Simulation summary

r²SCAN predicts that a (11-20) slab of AgCo3Ni2 (P-6m2) (7.6 Å film) has a work function Φ of 4.25 eV. EAM (force field) gives Ag2Cu5 (R-3m) a bulk modulus K of 144 GPa. GGA-PBEsol predicts that neutral He in an interstitial position in Ga2O4Sn (Ama2) (42-atom cell, from the pure elements) has a defect formation enthalpy ΔH_f of 0.30 eV. GGA-PBEsol predicts that a (100) slab of InRh2Sn (I4/mmm) (4.4 Å film) has a surface energy per unit area of 1.25 J/m².